DFT results

1. TiNbC2 in I41/amd: r2SCAN lowest optical phonon at the zone centre (negative if imaginary) 225.7 cm⁻¹
2. KBrF4 in I4/mcm: PET-OMAD-S (machine-learned potential) lowest optical phonon at the zone centre (negative if imaginary) 64.76 cm⁻¹
3. otavite (CdCO3), pressurized to 6 GPa: PBEsol lowest optical phonon at the zone centre (negative if imaginary) 55.92 cm⁻¹, mean lattice thermal conductivity at 300 K 4.275 W/(m K), lattice thermal conductivity across the c axis at 300 K 4.293 W/(m K), lattice thermal conductivity along the c axis at 300 K 4.240 W/(m K), mean lattice thermal conductivity at 300 K with a single isotope of each element 4.301 W/(m K)
4. YGaN2 in P-4m2: PET-OMat-S+D3(BJ) (machine-learned potential) lowest optical phonon at the zone centre (negative if imaginary) 162.7 cm⁻¹, mean lattice thermal conductivity at 300 K 23.76 W/(m K), lattice thermal conductivity across the c axis at 300 K 28.76 W/(m K), lattice thermal conductivity along the c axis at 300 K 13.75 W/(m K), mean lattice thermal conductivity at 300 K with a single isotope of each element 24.01 W/(m K)